Calculated properties

With GGA-PBEsol, we obtain for nickel at a substitutional site in Pd (Fm-3m, cubic) (1/27 substitution) a unit-cell parameter a of 3.866 Å, an average bond length at the dopant site (12 nearest neighbors) of 2.706 Å and a lattice volume change on a per-atom basis of -0.889 %.
Calculations on Ru substituting for Fe (site 3 of 3) in Fe3Co5 (Pmm2) (16.7% Ru) with GGA-PBE yield a unit-cell parameter a of 2.868 Å, a b-axis lattice constant of 4.015 Å, a lattice parameter c of 8.026 Å, an average bond length at the dopant site (8 nearest neighbors) of 2.499 Å and a lattice volume change on a per-atom basis of 1.921 %.
Calculations on a bismuth-on-tellurium substitution in wurtzite BeTe (1/18 substitution) with GGA-PBEsol yield a unit-cell parameter a of 3.940 Å, a lattice parameter c of 6.556 Å, an average bond length at the dopant site (4 nearest neighbors) of 2.474 Å and a lattice volume change on a per-atom basis of 0.178 %.
Calculations on ordered Sb2Se1.5Te1.5 (P-1, triclinic) with PBE+D3(BJ) yield a unit-cell parameter a of 4.149 Å, a b-axis lattice constant of 7.197 Å and a lattice parameter c of 9.977 Å.
With GGA-PBEsol, we obtain for Si substituting for Ga in wurtzite GaP (P63mc) (1 in 18) a unit-cell parameter a of 3.835 Å, a lattice parameter c of 6.280 Å, an average bond length at the dopant site (4 nearest neighbors) of 2.281 Å and a lattice volume change on a per-atom basis of -0.427 %.
With GGA-PBE, we obtain for PtPdSi2 (Pmc21, orthorhombic) a unit-cell parameter a of 3.551 Å, a b-axis lattice constant of 6.081 Å, a lattice parameter c of 5.639 Å, a mass per unit volume of 9.757 g/cc, a mean NN distance of 2.447 Å and a shortest interatomic distance d_min of 2.428 Å.
Calculations on TaW2N3 (P-6m2, hexagonal) with GGA-PBE yield a unit-cell parameter a of 2.900 Å, a lattice parameter c of 8.670 Å, a mass per unit volume of 15.53 g/cc, a mean NN distance of 2.208 Å and a shortest interatomic distance d_min of 2.203 Å.
Calculations on a strontium-on-barium substitution in Ba2LaCu3O6 (P4/mmm, tetragonal) (1/4 substitution) with GGA-PBEsol yield a unit-cell parameter a of 3.878 Å, a lattice parameter c of 11.86 Å, an average bond length at the dopant site (8 nearest neighbors) of 2.752 Å and a lattice volume change on a per-atom basis of -1.597 %.
With GGA-PBE, we obtain for a zinc-on-nickel substitution in L12 Ni3Fe (Pm-3m, cubic) (1/24 substitution) a unit-cell parameter a of 3.551 Å, an average bond length at the dopant site (12 nearest neighbors) of 2.538 Å and a lattice volume change on a per-atom basis of 0.803 %.
Calculations on HfTiSi4 (F222) with GGA-PBE yield a unit-cell parameter a of 4.940 Å, a b-axis lattice constant of 8.472 Å, a lattice parameter c of 8.750 Å, a mass per unit volume of 6.142 g/cc, a mean NN distance of 2.594 Å and a shortest interatomic distance d_min of 2.577 Å.
With GGA-PBEsol, we obtain for Ta6NbRu5Cu2 (Pm, monoclinic) a unit-cell parameter a of 6.783 Å, a b-axis lattice constant of 3.036 Å and a lattice parameter c of 10.71 Å.
With GGA-PBEsol, we obtain for Fe substituting for Ni in SrNiO2 (Cmcm) (25% Fe) a unit-cell parameter a of 3.660 Å, a b-axis lattice constant of 16.02 Å, a lattice parameter c of 3.743 Å, an average bond length at the dopant site (4 nearest neighbors) of 1.848 Å and a lattice volume change on a per-atom basis of 0.854 %.